DFT results

compound, symmetry, case, method, lattice parameter along the a axis [Å], cell length b [Å], cell length c [Å], ⟨d⟩ from the doped site to its 4 NNs [Å], relative change in volume per atom [%]
MgCd₂SeTe₂, C2, "S_Se defect, 1/4 substitution", PBEsol, 7.468, 4.451, 10.09, 2.592, -0.926